Calculated properties

Compound; Symmetry; Case; Functional; Result
tetragonal Ta2WMo; P4mm, tetragonal; -; PET-MAD-S 1.6 (machine-learned potential); lowest optical phonon at the zone centre (negative if imaginary) 108.3 cm⁻¹
In2PSb; C2/m; -; HSE12s; lowest optical phonon at the zone centre (negative if imaginary) 73.50 cm⁻¹
Zr2Si; I4/mcm; -1.6% biaxial strain in the (001) plane; PET-OMat-S (machine-learned potential); lowest optical phonon at the zone centre (negative if imaginary) 131.1 cm⁻¹
cristobalite-like germanium diselenide; I-42d, tetragonal; -; DFT (PBEsol); "lowest optical phonon at the zone centre (negative if imaginary) 47.13 cm⁻¹; mean lattice thermal conductivity at 300 K 1.947 W/(m K); lattice thermal conductivity across the c axis at 300 K 1.630 W/(m K); lattice thermal conductivity along the c axis at 300 K 2.582 W/(m K); mean lattice thermal conductivity at 300 K with a single isotope of each element 1.991 W/(m K)"
monoclinic rhodium(III) bromide; C2/m, monoclinic; P = 2 GPa; PET-MAD-S 1.6+D3(BJ) (machine-learned potential); lowest optical phonon at the zone centre (negative if imaginary) 78.10 cm⁻¹
orthorhombic Nb2Ru2CN; Imm2, orthorhombic; -; PET-OMAD-S (machine-learned potential); lowest optical phonon at the zone centre (negative if imaginary) 58.38 cm⁻¹
trigonal TiW2O8; P-3m1, trigonal; fixed HfW2O8 cell; r2SCAN+D3(BJ); lowest optical phonon at the zone centre (negative if imaginary) 66.12 cm⁻¹
triclinic LiInSnTe3Se; P1, triclinic; -; PBE0-1/3; lowest optical phonon at the zone centre (negative if imaginary) 46.94 cm⁻¹
rhombohedral Na2SrPbBr6; R3, rhombohedral; -; PET-OMAD-S (machine-learned potential); lowest optical phonon at the zone centre (negative if imaginary) 38.97 cm⁻¹
tetragonal IrRh2Zn; I4/mmm, tetragonal; -; DFT (PBEsol); "lowest optical phonon at the zone centre (negative if imaginary) 152.7 cm⁻¹; resistivity from phonons at 300 K (in the basal plane) 9.488 μΩ cm; resistivity from phonons at 300 K (along c) 16.48 μΩ cm; electron-phonon coupling constant λ 0.223; electrons' mean free path at 300 K 10.37 nm"
rhombohedral Al5As3Bi2; R3m, rhombohedral; fixed Al5As3Sb2 cell; MACE-MPA-0 (machine-learned potential); lowest optical phonon at the zone centre (negative if imaginary) 30.12 cm⁻¹
cubic MnIrCoGe; F-43m, cubic; P = 6 GPa; HSE06 hybrid DFT; lowest optical phonon at the zone centre (negative if imaginary) 185.8 cm⁻¹